Calculated properties

Formula; System; Theory; Remark; ¹⁷O C_Q [MHz]
amorphous InGaZnO4 of low density (5.53 g/cm³); "O atom (bonded to 1 In and 2 Zn; 3.30 Å from the defect) at an O vacancy holding two H (charge +2; as one H on metal and a hydroxyl; the missing O was bonded to 4 In; nearest metals In at 2.3 Å, In at 2.3 Å, In at 2.3 Å, In at 2.6 Å and Ga at 3.6 Å)"; HSE06 on r2SCAN geometries; "such values missed their lab check; a learned potential made the glass"; 4.62